Computed values

Formula; Symmetry; Method; Result
TbNi2Ge2; I4/mmm, no. 139; r2SCAN; "zz component of the Ni electric-field-gradient tensor in its principal axis system 0.61 ×10²¹ V/m²; asymmetry parameter η of the Ni EFG tensor 0.00; modulus of the nickel nuclear quadrupole coupling e²Qq/h 2.38 MHz; highest-frequency Ni NQR line 1.19 MHz; zz component of the Ge electric-field-gradient tensor in its principal axis system 7.85 ×10²¹ V/m²; asymmetry parameter η of the Ge EFG tensor 0.00"
LaSnSbO6; P312, no. 149; r2SCAN + SOC; band gap E_g including spin-orbit coupling (r2SCAN) 4.00 eV